Computed values

r²SCAN gives W replacing Hf (W_Hf) in HfO2 (hafnium oxide) (Pca21) (remark: some electrons of W_Hf(-4) may be the host's own) a transition level (−3/−4) above Ev of 4.59 eV.